DFT results

monoclinic Pb₂SbTaS₆ (#12) | DFT-PBE | mean distance from the Sb site to its 6 nearest neighbours: 2.729 Å
monoclinic tantalum niobium antimonide (TaNbSb₂) (#8) | DFT-PBEsol | mean distance from the Sb site to its 6 nearest neighbours: 2.781 Å